First-principles data

1. N-Si2 dangling bond near the polar GaN/Si$_3$N$_4$ interfaces, 2.4 Å into the amorphous Si3N4 from interface 2, the N face, (000-1), of GaN against Si3N4, total charge 0, reaction: N-H + H′2 → N-H′ + HH′: r2SCAN+rVV10 (remark: one path at one site in one model; an end point may not be fully relaxed; more than one step, with one saddle converged; not checked against measurements) energy of the transition state relative to the neutral passivated site alone and H2 in the gas 1.41 eV
2. near-interface N dangling bond with three Ga back bonds for Si$_3$N$_4$ on polar-oriented Al$_{0.25}$Ga$_{0.75}$N, 0.9 Å into the Al0.25Ga0.75N from interface 2, the N face, (000-1), of Al0.25Ga0.75N against Si3N4, total charge 0, reaction: N-H + H′2 → N-H′ + HH′: r2SCAN meta-GGA (remark: one path at one site in one model; an end point may not be fully relaxed; more than one step, with one saddle converged; not checked against measurements) energy of the transition state relative to the neutral passivated site alone and H2 in the gas 1.70 eV